Relaxed structures from a DFT study of the aqueous cleavage of the Si-Si bond of SiHF-Si on an edge of a ten-atom cage cut from silicon and capped with H, as on a (100) face (a cluster model of silicon) by HF2⁻ with NH4⁺; 3 further explicit waters, its parts already together

They can include metastable forms and fragments. Learned potentials proposed many of the starting structures.

The reactants' complex (3 F, 26 H, 1 N, 3 O and 10 Si atoms, singlet), relaxed in B3LYP-D4 in a continuum of water:
43
pbc="F F F"
F -3.419 1.414 -0.289
Si -1.832 0.915 -0.521
Si -1.983 -1.374 -0.029
Si -3.322 -1.522 1.897
Si -2.306 -0.326 3.648
Si -0.186 -1.246 4.071
Si 1.159 -1.086 2.149
Si 0.086 -2.34 0.483
Si 1.379 1.203 1.682
Si -0.71 2.115 1.152
Si -2.061 1.938 3.068
F 0.512 0.287 -1.163
F 2.08 -0.009 -5.169
N 0.043 -0.934 -3.474
O 1.308 2.556 -2.244
O 3.239 1.106 -3.428
O 3.026 -0.574 -1.341
H -1.646 1.314 -1.933
H -2.64 -2.108 -1.151
H -3.477 -2.946 2.309
H -4.685 -0.979 1.638
H -3.147 -0.437 4.877
H -0.335 -2.673 4.475
H 0.453 -0.522 5.206
H 2.498 -1.675 2.449
H 0.929 -2.544 -0.723
H -0.17 -3.694 1.06
H 2.407 1.493 0.653
H 1.845 1.848 2.946
H -0.577 3.553 0.772
H -3.401 2.544 2.83
H -1.437 2.664 4.21
H 2.623 0.508 -4.399
H 0.746 -0.639 -4.182
H -0.898 -0.702 -3.807
H 0.232 -0.441 -2.557
H 0.104 -1.949 -3.336
H 0.977 1.745 -1.777
H 1.625 3.142 -1.541
H 3.301 0.429 -2.697
H 2.591 1.767 -3.056
H 2.985 -1.516 -1.564
H 2.085 -0.305 -1.194

The products' complex (3 F, 26 H, 1 N, 3 O and 10 Si atoms, singlet), relaxed in B3LYP-D4 in a continuum of water:
43
pbc="F F F"
F 0.517 4.54 2.453
Si 0.148 3.813 0.94
Si 0.674 1.654 1.714
Si 1.599 0.278 0.059
Si 2.078 -1.89 0.856
Si 1.433 -2.105 3.103
Si -0.846 -1.579 3.308
Si -1.274 0.596 2.491
Si -2.081 -3.123 2.045
Si -1.45 -2.945 -0.209
Si 0.841 -3.403 -0.445
F 1.333 4.684 0.186
F -0.241 3.091 -0.684
N -2.095 1.276 -1.68
O 1.526 3.109 -2.76
O -0.871 -0.323 -3.611
O 1.651 0.659 -3.959
H -1.2 4.426 0.916
H 1.608 1.686 2.878
H 0.622 0.14 -1.051
H 2.837 0.881 -0.509
H 3.535 -2.181 0.722
H 2.246 -1.192 3.954
H 1.672 -3.498 3.575
H -1.25 -1.66 4.742
H -2.266 0.505 1.382
H -1.903 1.404 3.574
H -3.539 -2.856 2.194
H -1.819 -4.512 2.517
H -2.261 -3.86 -1.062
H 1.239 -3.277 -1.876
H 1.098 -4.808 -0.021
H -1.708 -1.553 -0.663
H -1.627 0.672 -2.405
H -1.419 1.964 -1.296
H -2.435 0.682 -0.915
H -2.89 1.77 -2.097
H 0.921 3.117 -1.987
H 2.381 3.402 -2.409
H 0.063 -0.008 -3.735
H -0.787 -1.227 -3.27
H 1.648 1.533 -3.493
H 2.293 0.119 -3.473

An intermediate (3 F, 26 H, 1 N, 3 O and 10 Si atoms, singlet), relaxed in B3LYP-D4 in a continuum of water:
43
pbc="F F F"
F -0.916 2.349 -0.061
Si -1.407 0.604 -0.209
Si -1.492 0.788 -2.555
Si 0.138 2.33 -3.245
Si 2.252 1.654 -2.472
Si 2.734 -0.437 -3.428
Si 1.123 -2.013 -2.765
Si -0.978 -1.285 -3.525
Si 1.194 -2.198 -0.425
Si 0.703 -0.123 0.552
Si 2.332 1.416 -0.137
F -3.168 -0.427 3.461
F -2.003 -1.126 -0.284
N -0.921 1.074 4.134
O -2.43 -2.212 2.08
O -0.355 3.197 2.405
O -0.101 -2.985 3.215
H -2.55 0.898 0.69
H -2.831 1.24 -3.043
H 0.203 2.4 -4.734
H -0.173 3.703 -2.76
H 3.286 2.638 -2.914
H 2.75 -0.324 -4.914
H 4.089 -0.89 -3.002
H 1.451 -3.333 -3.384
H -0.916 -1.172 -5.012
H -2.017 -2.305 -3.21
H 2.563 -2.652 -0.04
H 0.246 -3.252 0.03
H 0.775 -0.266 2.039
H 2.141 2.736 0.526
H 3.7 0.943 0.227
H -2.258 -1.86 1.169
H -1.775 0.551 3.848
H -1.053 1.45 5.079
H -0.72 1.863 3.466
H -0.122 0.429 4.141
H 0.532 -2.252 3.153
H -1.553 -2.516 2.439
H -0.555 2.934 1.476
H 0.599 3.371 2.409
H -2.844 -1.226 2.834
H 0.329 -3.717 2.745

An intermediate (3 F, 26 H, 1 N, 3 O and 10 Si atoms, singlet), relaxed in B3LYP-D4 in a continuum of water:
43
pbc="F F F"
F -0.93 -4.835 1.198
Si -0.45 -3.481 0.43
Si -1.707 -1.66 1.196
Si -0.276 -0.291 2.466
Si -0.976 1.951 2.597
Si -3.252 2.063 2.038
Si -3.514 1.53 -0.231
Si -2.914 -0.72 -0.59
Si -2.043 2.815 -1.537
Si 0.14 2.09 -1.039
Si 0.333 3.144 1.055
F -0.765 -3.82 -1.127
F 3.066 -1.28 -0.48
N 3.719 0.646 1.19
O 3.438 -2.517 -2.81
O 0.815 -2.056 -3.383
O 0.717 -1.061 -1.004
H 1.019 -3.46 0.57
H -2.713 -2.224 2.143
H 1.099 -0.375 1.908
H -0.229 -0.903 3.826
H -0.79 2.408 4.007
H -3.764 3.441 2.287
H -4.048 1.139 2.898
H -4.95 1.693 -0.611
H -2.134 -0.851 -1.848
H -4.132 -1.568 -0.74
H -2.379 4.26 -1.327
H -2.42 2.534 -2.959
H 0.943 3.059 -1.886
H -0.011 4.597 1.171
H 1.733 3.043 1.59
H 1.741 -1.153 -0.736
H 3.471 -0.13 0.506
H 3.042 1.414 1.115
H 3.696 0.283 2.15
H 4.659 1.008 0.992
H 3.416 -2.042 -1.942
H 4.079 -2.033 -3.352
H 0.338 -2.9 -3.424
H 1.775 -2.297 -3.311
H 0.506 -0.037 -1.039
H 0.651 -1.425 -1.958

An intermediate (3 F, 26 H, 1 N, 3 O and 10 Si atoms, singlet), relaxed in B3LYP-D4 in a continuum of water:
43
pbc="F F F"
F -1.098 -4.981 -0.287
Si -0.59 -3.533 -0.843
Si -1.727 -1.84 0.306
Si -0.178 -0.569 1.536
Si -0.943 1.597 2.048
Si -3.266 1.701 1.745
Si -3.754 1.428 -0.534
Si -3.177 -0.756 -1.194
Si -2.423 2.846 -1.849
Si -0.193 2.112 -1.634
Si 0.144 3.008 0.518
F -1.014 -3.601 -2.41
F 2.825 -1.308 -1.472
N 3.65 0.873 0.181
O 3.236 -2.816 0.846
O 3.801 -0.697 2.492
O 0.521 -1.06 -2.029
H 0.882 -3.608 -0.789
H -2.593 -2.536 1.304
H 1.099 -0.488 0.789
H 0.092 -1.346 2.781
H -0.613 1.887 3.476
H -3.769 3.028 2.206
H -3.957 0.664 2.565
H -5.223 1.607 -0.747
H -2.569 -0.736 -2.551
H -4.389 -1.623 -1.275
H -2.749 4.263 -1.484
H -2.942 2.683 -3.245
H 0.493 3.197 -2.448
H -0.271 4.421 0.795
H 1.59 2.963 0.92
H 1.808 -1.204 -1.737
H 3.348 0.183 -0.53
H 2.951 1.623 0.253
H 3.73 0.38 1.107
H 4.553 1.278 -0.086
H 3.036 -2.354 0.006
H 2.429 -3.31 1.054
H 3.064 -0.529 3.1
H 3.551 -1.52 2.002
H 0.271 -0.076 -1.912
H 0.364 -1.252 -2.969
